Simulation summary

We ran HSE06 on r²SCAN geometries on a Ga atom (neighbours O at 1.80, 1.84, 1.84 and 1.94 Å; nearest metal Ga at 3.29 Å; 2.43 Å from the defect) at interstitial H (charge +1; as a hydroxyl; nearest metals Ga at 2.4 Å, In at 2.6 Å, In at 2.7 Å, In at 3.4 Å and In at 3.6 Å) in a-InGaO (In:Ga = 3:1) (remark: such values missed their lab check; a learned potential made the glass) and found that its ⁷¹Ga quadrupolar coupling constant C_Q is 23.5 MHz and its EFG tensor asymmetry is 0.88.
When a Ga atom (bonded to 5 O; 3.97 Å from the defect) at interstitial H (charge +1; as a hydroxyl; nearest metals In at 2.3 Å, In at 2.5 Å, In at 2.8 Å, In at 2.8 Å and In at 2.8 Å) in amorphous In-Ga oxide (In:Ga = 2:1) is calculated with LAK on r²SCAN geometries (remark: such values missed their lab check; a learned potential made the glass), the ⁷¹Ga quadrupolar coupling constant C_Q is -16.0 MHz.
We ran HSE06 on r²SCAN geometries on a Ga atom (bonded to 5 O; 3.92 Å from the defect) at an O vacancy (charge +2; the missing O was bonded to 1 Ga and 3 Zn; nearest metals Ga at 2.1 Å, Zn at 2.2 Å, Zn at 2.3 Å, Zn at 2.4 Å and Zn at 3.7 Å) in amorphous Ga-Zn oxide (Ga:Zn = 1:1) (remark: such values missed their lab check; a learned potential made the glass) and found that its ⁷¹Ga quadrupolar coupling constant C_Q is -21.0 MHz.
When a Ga atom (bonded to 4 O; to 5 O without the defect; 1.82 Å from the defect) at an O vacancy (charge +2; the missing O was bonded to 3 Ga; nearest metals Ga at 1.8 Å, Ga at 2.4 Å, Ga at 2.6 Å, Ga at 2.9 Å and Ga at 3.3 Å) in a-GaZnO (Ga:Zn = 5:1) is calculated with r2SCAN meta-GGA (remark: such values missed their lab check; a learned potential made the glass; includes a lasting rearrangement of the glass; the sign means little, as η is near 1), the ⁷¹Ga quadrupolar coupling constant C_Q is 10.7 MHz and the EFG tensor asymmetry is 0.92.